DFT results

| crystal | symmetry | system | functional | CBM effective mass [m₀] |
|---|---|---|---|---|
| Sr2Mg2SiGe | Pmc21 | - | AK13 | 0.34 |
| CaC2 | I4/mmm | +1.5% biaxial strain in the (001) plane | AM05 | 0.45 |
| YHCl$_{2}$ | P6$_{3}$/mmc | uniaxial strain ∥ [1-100]: +1%, transverse dimensions constant | LDA | 0.73 |
| AgGaTe$_{2}$ | I-42d | +1% uniaxial deformation along [110] | HSE06 | 0.10 |